C9H7ClN2O2 (P-1, No. 2) was studied in r2SCAN+rVV10, where its C 2p orbital occupancy per atom equals 2.7, its carbon 2p band centre (filled states only, valence band top at zero) equals -5.10 eV, its H 1s orbital occupancy per atom equals 0.6, its hydrogen 1s band centre (filled states only, valence band top at zero) equals -6.58 eV, its O 2p orbital occupancy per atom equals 4.4 and its oxygen 2p band centre (filled states only, valence band top at zero) equals -4.11 eV.
Mn2Pd4GaSb (R-3m) was studied in r²SCAN, where its magnetization equals 0.83 T and its spin polarization ratio at the Fermi level equals -20 %.
WCrCa2O6 (P-1, No. 2) was studied in r2SCAN+U, where its CBM effective mass equals 0.87 m_0.
In5Pt2Y (Immm, No. 71) was studied in r²SCAN, where its PDOS(E_F) of yttrium 4d orbitals per eV per atom of Y equals 0.50, its PDOS(E_F) of platinum 5d orbitals per eV per atom of Pt equals 0.18, its PDOS(E_F) of indium 5s orbitals per eV per atom of In equals 0.072 and its PDOS(E_F) of indium 5p orbitals per eV per atom of In equals 0.26.
MgPd5Al (P4/mmm) was studied in r²SCAN, where its absorption cross section per unit volume of a small sphere in water from 400 to 700 nm equals 19 μm²/μm³ and its absorption cross section per unit volume of a small sphere in water from 700 to 1350 nm equals 6.4 μm²/μm³.
Within r²SCAN, Bi3Mg2Nb3O14 (R-3m) is found to have an electron mass m* in the basal (ab) plane of 0.99 m_0 and a m_e*[001] of 0.34 m_0.
Within r²SCAN, IrMg4Y (Pmma, No. 51) is found to have a PDOS(E_F) of yttrium 4d orbitals per eV per atom of Y of 1.09 and a PDOS(E_F) of iridium 5d orbitals per eV per atom of Ir of 0.38.
CoPuSbH (P3m1, No. 156) was studied in r²SCAN, where its Pu spin moment magnitude (with SOC) equals 4.35 Bohr magnetons and its Co spin moment magnitude (with SOC) equals 1.26 Bohr magnetons.